Calculated properties

## monoclinic MgB3C2N (C2/c, no. 15)
DFT-r2SCAN results
V/N: 9.8 A^3/atom

## tetragonal LaKSi (P4/nmm, no. 129)
DFT-r2SCAN results
V/N: 44.5 A^3/atom

## rhombohedral Al4Zn4Cd3CaAs4S8 (R3m, no. 160)
DFT-r2SCAN results
V/N: 21.7 A^3/atom

## KRu3Mo2O14 (R-3m)
r²SCAN+U results
V/N: 14.7 A^3/atom